{"formula": "ZnO", "case": "(110) film, about 9 Å thick, with Mg for the outermost Zn", "xc": "DFT-PBEsol", "⟨dNN⟩ [angstrom]": 2.031, "thickness excluding van der Waals radii [angstrom]": 7.492, "substituent–host NN distance in the slab [angstrom]": 1.976}
{"formula": "InI", "sg": "Cmcm", "case": "(0 0 1) face, 14.1 Å thick film", "xc": "SCAN", "calculated bandgap [eV]": 1.9}
{"formula": "LaY2BiSe4", "sg": "P4/mmm", "xc": "DFT (LDA)", "mass density [g/cm³]": 6.931, "⟨dNN⟩ [angstrom]": 2.932, "lattice constant a [angstrom]": 5.864, "c-axis lattice parameter [angstrom]": 5.865, "average distance from Y to its 6 nearest neighbors [angstrom]": 2.932, "average distance from Bi to its 6 nearest neighbors [angstrom]": 2.932}
{"formula": "In4TeSe2S", "sg": "Cm", "case": "free-standing 2D crystal, thickness of 2 layers", "xc": "DFT-PBE", "remark": "doubtful", "valence band maximum below the vacuum level [eV]": 5.1}
{"formula": "MgZnO2", "case": "(010) slab, t_film ≈ 11 Å, surface ∥ parent {10-10}_hex, Sn replacing the outermost Mg", "xc": "DFT-PBEsol", "⟨dNN⟩ [angstrom]": 1.972, "thickness excluding van der Waals radii [angstrom]": 10.33, "substituent–host NN distance in the slab [angstrom]": 2.048}
{"formula": "ScBiO2S", "sg": "P-6m2", "case": "neutral Sc-on-Bi antisite, 30-atom supercell, referenced to the pure elements", "xc": "DFT-PBEsol", "E_f [eV]": -5.5}
{"formula": "orthorhombic Ag3Sn", "case": "(1 0 0) face, 12.2 Å thick film", "xc": "DFT-PBE", "density of states within about 0.2 eV of the Fermi energy [states/eV per atom]": 0.286}
{"formula": "half-Heusler ScPdSb", "sg": "F-43m", "case": "(1 1 0) face, 4.4 Å thick film", "xc": "hybrid DFT (HSE06)", "EA [eV]": 3.3}
{"formula": "ZrSeTe", "sg": "P3m1", "case": "free-standing 2D crystal, thickness of 5 layers", "xc": "PBE+D3(BJ)", "remark": "doubtful", "E_vac − EF [eV]": 5.0}
{"formula": "Co3Se4", "sg": "C2/m", "case": "(001) surface, 15.8 Å film", "xc": "rSCAN", "remark": "doubtful", "E_vac − EF [eV]": 5.1}
{"formula": "Zr4CN3", "sg": "Pm-3m", "xc": "DFT (r2SCAN)", "bulk modulus B0 [GPa]": 256}
{"formula": "fcc Cu", "case": "(1 1 1) face, 10.3 Å thick film", "xc": "PW91", "surface energy [J/m^2]": 1.7, "measured": "Cu (Fm-3m): mean surface energy 1.67 J/m²"}
{"formula": "TiVSi4", "sg": "P2_1/m", "xc": "DFT (LDA)", "density of states within about 0.4 eV of the Fermi energy [states/eV per atom]": 0.499}
{"formula": "MoAl5", "sg": "P6_322", "case": "(10-10) face, 4.2 Å thick film", "xc": "DFT-PBEsol", "density of states within about 0.2 eV of the Fermi energy [states/eV per atom]": 0.734}
{"formula": "HfZr4Se10", "sg": "R-3m", "case": "(0001) face, 15.0 Å thick film", "xc": "r²SCAN+SOC", "remark": "doubtful: it includes the strain energy of another functional's geometry", "surface energy [J/m^2]": 0.6}
{"formula": "AgCuAl", "sg": "P3m1", "case": "neutral missing Al atom, 27-atom supercell, referenced to the pure elements", "xc": "DFT-PBEsol", "E_f [eV]": 1.1}